{"formula": "gas-phase oxidative addition Ru(C2H5)Cp(CO) + SiH2Cl2 → RuH(SiHCl2)(C2H5)Cp(CO)", "xc": "r2SCAN-D4//ωB97X-D3(BJ)", "remark": "the same calculation in ωB97M-V missed its lab check on activation energies", "activation enthalpy at 298 K relative to the separated reactants on the singlet surface [kJ mol⁻¹]": 36.5}